HfO2:Y (monoclinic P21/c, 6.25 cat.% Y, compensating V_O at 1.56% of O sites, dopants sequentially filling adjacent cation planes ⊥ polar-phase c axis), Hf30Y2O63 cell at its equilibrium lattice parameters; r2SCAN+rVV10; Z*(Y), mean: 3.91 e; Z*(Hf), mean: 5.10 e; Z*(O), mean: -2.55 e
polar orthorhombic (Pca21) ZrO2 with Y on 6.25% of the cation sites and compensating vacancies on 1.56% of the O sites, with the dopants filling adjacent cation planes in turn, normal to the polar phase's b axis, Zr30Y2O63 cell at its equilibrium lattice parameters; r2SCAN+rVV10; Z*(Y), mean: 4.00 e; Z*(Zr), mean: 5.34 e; Z*(O), mean: -2.67 e
Y-doped m-Hf0.5Zr0.5O2 (P21/c), 6.25 cat% Y, with 1.56% compensating O vacancies, polar-phase (111) in-plane lattice, ε∥ = 0%, this phase in its lowest-energy epitaxial orientation, single quasirandom Hf15Zr15Y2O63 supercell; r2SCAN+rVV10 (remark: the monoclinic phase is strongly distorted); Z*(Y), mean: 3.95 e; Z*(Hf), mean: 5.19 e; Z*(Zr), mean: 5.28 e; Z*(O), mean: -2.62 e